## rutile GeO2 [P42/mnm], vacancy of O, charge +1, spin 1/2, about C2v symmetry, nucleus: Ge with 6 O at 1.87 to 1.95 Å, 3.41 Å from the atom with the most spin
DD-PBE0 on HSE06 geometries results
remark: this charge is never the stable one
nuclear quadrupole coupling constant C_Q of ⁷³Ge: 18.1 MHz
Voronoi atomic spin population ρ: 0.018 electrons